formula  symmetry  case  method  remark  result
monoclinic zirconia  -  interstitial Pt  r2SCAN with HSE06 band edges  a lower state may be missing; an unsure finite-size correction  0–0 transition energy for electron capture starting from charge state +3 4.42 eV; reorganisation energy λ for electron capture by a centre of charge +3 0.72 eV; mean phonon energy ħω for electron capture at q = +3 71 meV; lower limit on the Huang–Rhys factor for electron capture by a center of charge +3 10.1; configuration-coordinate crossing-point barrier for electron capture by the +3 charge state 4.76 eV; PL band width W(300 K) for electron capture by the +3 state 0.57 eV
La-substituted wurtzite Al0.83Sc0.17N (12.5% cation-site substitution)  -  stress-free, Al34Sc8La6N48 SQS supercell, one configuration  r2SCAN+rVV10  -  mean Born effective charge of Al, ⊥ c 2.63 e; mean Z*_33 of Al (3 ∥ c) 2.76 e; mean Born effective charge of La, ⊥ c 3.74 e; mean Z*_33 of La (3 ∥ c) 3.90 e; mean Born effective charge of Sc, ⊥ c 3.14 e; mean Z*_33 of Sc (3 ∥ c) 3.35 e
Pbcn HfO2 (111) slab in vacuum (5 cation layers)  -  top and bottom surfaces each with 2 O swapped for as many NH per 48 Å², Miller indices of the 4.9 × 5.7 × 5.2 Å cell  r2SCAN+rVV10  not checked against measurements; it may have no barrier to the lower form; sensitive to the arrangement of H; only metastable; the k-mesh can miss a band edge  ionization energy (IE) on the side with the higher vacuum energy 5.82 eV; E_vac − E_VBM at the surface with the lower E_vac 5.48 eV; χ (face with higher E_vac) 2.00 eV; E_vac − E_CBM on the side where the vacuum level is lower 1.66 eV; computed bandgap energy (counting any surface states) 3.8 eV
dissociation of adsorbed AlH(CH3)2Br into Al(CH3)2Br* and H* on Al-terminated Al3Ta(110)  -  -  rev-vdW-DF2  this method puts whole depositions too far uphill  energy change of the surface reaction, each species adsorbed on its own 0.03 eV
Lu-substituted wurtzite AlN (33.3% cation-site substitution)  -  (0001) thin film under -1% biaxial strain, one quasirandom Al32Lu16N48 supercell  r²SCAN  the same calculation in r2SCAN+rVV10 missed its lab check  thickness-mode electromechanical coupling coefficient kt² 11.4 %
amorphous phosphosilicate with a 1:8 phosphorus-to-silicon atom ratio (represented by Si32P4O74)  -  one NH3 molecule, at the bottleneck of one cell, ring of 11 Si, 1 P and 12 O atoms, centered 1.79 Å from the nearest atom of the unperturbed glass, shortest N–Si distance 1.94 Å  r2SCAN on r2SCAN+rVV10 geometries  not checked against measurements; the glass is a bond-switching model  permeation energy barrier ΔE_perm (top of the easiest pathway through the glass, with the free gas as zero) 0.32 eV; E_TS − E_min for diffusion (TS: highest point of the easiest path through the glass, min: lowest-energy site) 0.78 eV
single gas-phase pair of neutral B and Se atoms  -  lowest-lying electronic state obtained  scalar-relativistic r2SCAN  -  highest occupied orbital eigenvalue ε_H at 1.4 Å -6.89 eV; highest occupied orbital eigenvalue ε_H at 1.5 Å -7.14 eV
low-density amorphous structure of InGaZnO4 at 5.53 grams per cubic centimetre  -  metal with a share of the trapped electrons at an O vacancy (charge 0)  r²SCAN  such values missed their lab check; a learned potential made the glass; some sites may ionize in a larger cell; some sites include a lasting rearrangement of the glass  mean absolute ⁷¹Ga NQCC (C_Q) across 22 sites where that atom is Ga 16.7 MHz; smallest absolute ⁷¹Ga NQCC (C_Q) across 22 sites where that atom is Ga 3.6 MHz; ⁷¹Ga nuclear quadrupole coupling constant C_Q (largest absolute value, 22 sites with Ga in that position) 26.9 MHz; 1σ scatter in the magnitude of C_Q(⁷¹Ga) over 22 sites occupied by Ga 6.0 MHz
beta-silicon nitride  -  interstitial Rh, spin-polarized, total moment 2 μB at charge state +1 and 1 μB at charge state 0  HISS  -  configuration coordinate displacement ΔQ for the +1/0 transition 1.28 amu^½ Å; maximum ionic displacement between the +1 and 0 charge states 0.19 Å
tetragonal YCu2Si2  I4/mmm  grain-boundary-free, perfectly rough surfaces (p = 0), orientationally averaged  r2SCAN+SOC + a Boltzmann size-effect model  not checked against measurements; its bulk resistivity comes from a calculation that missed its lab check  ρ_film (5 nm, 295 K) 24.4 uOhm cm; ρ_film (10 nm, 295 K) 17.5 uOhm cm; ρ_film (20 nm, 295 K) 13.7 uOhm cm; ρ_film (50 nm, 295 K) 11.3 uOhm cm
interstitial O in amorphous In-Ga-Zn-O with an In:Ga:Zn atomic ratio of 3:1:1  -  site where the defect of charge 0 relaxes into a peroxide species, one O with Zn and Ga neighbors at 1.97 and 2.04 Å, its partner with In neighbors at 2.09 and 2.19 Å  HSE06 (relaxed in HSE06)  a learned potential made the glass; not checked against measurements, and a related check on crystals missed; the RPA puts such levels lower in energy; one site in one model  transition level (-2/0) below E_c 0.40 eV
a-In-Zn-O (In:Zn = 1:2) containing an H_i defect  -  -  HISS  a learned potential made the glass; not checked against measurements; some of its traps are shallow in r2SCAN, and may ionise in a larger cell  site-to-site spread (1σ) in the energy of an OH group next to two trapped electrons, referenced to the hydride, for charge state -1 0.58 eV
gas-phase reaction ZnMe2(SMe2) → ZnMe2 + Me2S  -  -  ωB97M-V//PBE0-D3(BJ)  not checked against measurements  DH_298 (bond dissociation enthalpy) 22.0 kJ/mol; ΔG_r at 298 K and 1 bar -17 kJ/mol; ΔG_r at 500 K and 1 bar -46 kJ/mol; ΔG_r at 700 K and 1 bar -74 kJ/mol
GeSi3  P-4m2  N on Ge's site, an ordered alloy  r2SCAN with HSE06 band edges  a charge may not be stable; this method missed its lab check  acceptor ionization energy (-1/0) 0.82 eV; acceptor level (-1/0) below E_c 0.10 eV
SiF3N(CH3)2 adsorbate on Si-terminated RhSi(011) with the MnP structure (lattice axes b < a < c)  -  -  rev-vdW-DF2  this method missed its lab check  surface binding energy of the adsorbate, E_b (negative if bound) -0.89 eV; E_form relative to CH4, NH3, SiH4, HF and H2 gases -3.46 eV
(ZnF2)2(g) → 2 ZnF2(g)  -  -  B2GP-PLYP-D3(BJ)//ωB97X-D3(BJ)  not checked against measurements  bond dissociation energy at 0 K 1.32 eV